Computed values

Formula, System, Theory, Remark, Segregation energy relative to a substitutional site in bulk CoSi (negative = favorable segregation) [eV]
B on the Si site at the coincidence interface between B20 CoSi(001) and Ti-terminated TiN(111), "solute on an Si site 1.1 Å from the interface, one per 1.15 nm², 6:15 cell match, 0° rotation, TiN strain 1.5% and -2.4%", r2SCAN, "not checked against measurements; an idealized interface, with no sites tried inside the TiN; the host has moments that may be an artifact; the interface was relaxed in a higher electronic state", -0.62
Cl substituting for Si at the coincidence interface of B20 CoSi(001) with Ta-terminated WC-type TaN(0001), "substituting on the most compressed Si site, one solute atom per 1.54 nm², matched at 8:21 surface cells, rotated by 0°, TaN strained by -0.5% and -1.5%", r2SCAN, "not checked against measurements; an idealized interface, with no sites tried inside the TaN; the host has moments that may be an artifact; the interface was relaxed in a higher electronic state", -0.52
substitutional S on the Co site at the CSL interface of B20-type CoSi(001) against O-terminated α-quartz SiO2(0001), "solute on an Co site 1.2 Å from the interface, one per 1.54 nm², 8:7 cell match, 0° rotation, SiO2 strain 2.9% and 1.8%", r2SCAN, "not checked against measurements; an idealized interface, with no sites tried inside the SiO2; the partner has distorted; the host has moments that may be an artifact; the interface was relaxed in a higher electronic state; the solute relaxes over 1 Å off that site", -5.45
Si substituting for Co at the coincidence interface of B20 CoSi(001) with two sheets of graphene, "substituting on the most compressed Co site, one antisite atom per 0.77 nm², matched at 4:15 surface cells, rotated by 15°, graphene strained by 0.8% and -3%", r2SCAN+rVV10, "not checked against measurements; an idealized interface, with no sites tried inside the graphene; may not be fully relaxed; the host has moments that may be an artifact; the interface was relaxed in a higher electronic state; the antisite atom relaxes over 1 Å off that site", -1.88